The reaction Si-H* + PCl3 → Si-PCl2* + HCl (ligand exchange on a hydrogen-ended surface) on 2×1-reconstructed Si(100) surface with each dimer atom capped by a single hydrogen atom (1.18 nm² supercell) was studied in HSE06-D3(BJ)//r2SCAN+rVV10 (remark: not checked against measurements), where its reactant adsorption energy (negative if bound) equals -0.44 eV, its overall reaction energy ΔE (isolated reactants → isolated products) equals -0.36 eV, its energy of the adsorbed products relative to the separated reactants, prior to desorption equals -0.54 eV and its ΔE for desorption of the volatile product equals 0.18 eV.

The reaction O-H* + Si(OMe)4 → O-Si(OMe)3* + MeOH (first ligand exchange) on (101) face of α-cristobalite (SiO2) bearing 4.9 single silanols (≡Si–OH) per square nanometre (1.63 nm² supercell) was studied in HSE06-D3(BJ)//r2SCAN+rVV10 (remark: not checked against measurements), where its reactant adsorption energy (negative if bound) equals -1.14 eV, its overall reaction energy ΔE (isolated reactants → isolated products) equals -0.80 eV, its E_rxn at the preferred site among those considered (non-interacting reactants to non-interacting products) equals -0.97 eV, its energy of the adsorbed products relative to the separated reactants, prior to desorption equals -0.98 eV and its ΔE for desorption of the volatile product equals 0.18 eV.

Within HSE06-D3(BJ)//r2SCAN+rVV10, the etch step (*Ge)2(*GeH)Ge(NH2) + H2O(g) → (*Ge)2Ge(NH2)(OH) + *GeH2 (H2O breaking the Ge-Ge dimer bond) on Ge(100)-2×1 with the dangling bond of every dimer atom saturated by one H (1.28 nm² surface cell) (remark: not checked against measurements) is found to have a reactant adsorption energy (negative if bound) of -0.40 eV and an energy change on forming the product from the separated reactants of -0.05 eV.

The reaction O-AlMeCl* + H2O → O-AlCl(OH)* + CH4 (co-reactant's ligand exchange; following O-H* + AlMe2Cl → O-AlMeCl* + CH4; the grafted Al is bonded to one O and one OH of the surface) on monoclinic HfO2(-111) with hydroxyl coverages of 2.3 OH/nm² (terminal) and 2.3 OH/nm² (bridging) (1.31 nm² surface cell) was studied in r2SCAN+rVV10 (remark: not checked against measurements), where its adsorption energy before reaction (negative if bound) equals -1.45 eV, its reaction energy ΔE, separated reactants → separated products equals -1.44 eV, its energy change from the separated reactants to the separated products, at the energetically preferred site found equals -1.89 eV, its ΔE_rxn from the separated reactants to the adsorbed products, prior to desorption equals -1.75 eV and its energy cost of desorbing the gaseous product from the surface equals 0.31 eV.